First-principles data

an m-HfO2 (010) slab in vacuum (P21/c, 6 cation layers) (with 1 × (O replaced by 2 Cl) on each face per 26 Å² cell) was studied in r2SCAN+rVV10 (remark: not checked against measurements), where its mean effective coordination number CN_eff for cation plane 1 from the top surface and its counterpart from the bottom surface equals 5.2, its mean effective coordination number CN_eff for cation plane 2 from the top surface and its counterpart from the bottom surface equals 6.7 and its mean effective coordination number CN_eff for cation plane 3 from the top surface and its counterpart from the bottom surface equals 6.8.
Within r2SCAN+rVV10, an isolated slab with 8 metal-atom layers built from bulk ferroelectric Pca21 Hf0.5Zr0.5O2 in the (110) orientation (polar axis c, Hf and Zr in alternate planes, with 1 × (3 O replaced by 2 N) on each face per 37 Å² cell) (remark: not checked against measurements) is found to have a CN_eff (cation layer 1 from the higher-E_vac side) of 4.9, a CN_eff (cation layer 2 from the higher-E_vac side) of 6.1, a CN_eff (cation layer 3 from the higher-E_vac side) of 6.8, a CN_eff (cation layer 4 from the higher-E_vac side) of 6.6, a CN_eff (cation layer 5 from the higher-E_vac side) of 6.6 and a CN_eff (cation layer 6 from the higher-E_vac side) of 6.7.